Sr3InP3 (Pnma) by strained cells' levels (r²SCAN, without spin-orbit coupling) => hole deformation potential Ξ_h 2.0 eV
Al2CO (R-3m) by DD-r²SCANH => calculated E_gap 2.35 eV
NbO(AsO4) (P4/n) by r²SCAN => static dielectric constant 13.4
3R-CuFeO2 by r²SCAN+U with independent particles and r²SCAN+U's gap => high-frequency dielectric constant ε_∞ in the independent-particle approximation 6.75, abs. coeff. (589 nm) 9.93 per μm
ScZrN (P-6m2) by Meep, on r²SCAN => wire-grid extinction ratio (ER) at λ = 248 nm 23.1 dB, transmission of the wire grid at 248 nm 46 %
MgAuF5 (P-1) by HSE06 => calculated E_gap 4.45 eV
CaRhCu (Pnma) by r²SCAN => spin polarization of the current (negative for minority spin) 0.00 %, lowest plasma frequency ω_p along any direction 1.92 eV, free-carrier plasma frequency along the direction where it is highest 2.17 eV, bulk resistivity times mean free path, ρ_0λ 30.4 10⁻¹⁶ Ω m², minimum ρλ over the transport axes 25.2 10⁻¹⁶ Ω m², resistivity–mean free path product along the least favorable axis 35.1 10⁻¹⁶ Ω m²
ordered Mg0.2Zn0.8Se (P3m1) by r²SCAN => r2SCAN-BTE κ_l ∥ a at 300 K 13.64 W/m-K, BTE-calculated b-direction phonon thermal conductivity κ_ph at 300 K in r2SCAN 13.64 W/m-K, κ_L,c(300 K) from DFT (r2SCAN) + phonon BTE 8.85 W/m-K, phonon mean free path at which the normalized cumulative κ_L reaches 0.5 (BTE with r2SCAN, T = 300 K) 83.9 nm, κ_L (avg., isotopically pure, 300 K, r2SCAN-BTE) 12.77 W/m-K, relative weight of four-phonon processes in the scattering of heat-conducting phonons at 300 K (r2SCAN Boltzmann transport) 14.6 %